HSE06 on r²SCAN geometries run on amorphous-phase InGaZnO₄, O atom (bonded to 2 Ga and 1 Zn; 2.87 Å from the defect) at an O vacancy (charge 0; the missing O was bonded to 3 In and 1 Ga; nearest metals Ga at 1.4 Å, In at 1.9 Å, In at 2.2 Å, In at 2.6 Å and Ga at 3.4 Å) (remark: such values missed their lab check; a learned potential made the glass) finished: ¹⁷O quadrupole coupling constant (C_Q) = 5.91 MHz